DFT results

Q: What does HSE06 give for interstitial-type H defect near the boundary of non-crystalline Al₂O₃ on non-crystalline SiO₂ (1.5 Å inside a-SiO₂ from interface 2, coordinated by 1 O (q = +1) or 1 Al (q = -1)) (remark: one site in one model; this method missed its lab check)?
A: The Fermi level above the amorphous Al₂O₃ VBM at which charge states +1 and -1 have equal formation energy is 4.01 eV, the trap depth below the conduction band of amorphous Al₂O₃, +1/-1 transition is 1.43 eV, the Fermi level above the amorphous SiO₂ VBM at which charge states +1 and -1 have equal formation energy is 4.49 eV and the trap depth below the conduction band of amorphous SiO₂, +1/-1 transition is 2.98 eV.